First-principles data

We ran DFT-HSE06 on Y(Sn) in rutile tin dioxide [P4_2/mnm] (remark: a lower state may be missing; a charge may not be stable; the carriers may be the host's own; the host's gap may be too narrow; not checked against measurements) and found that its donor level (+/0) above Ev is 0.08 eV and its donor level (+/0) below Ec is 2.78 eV.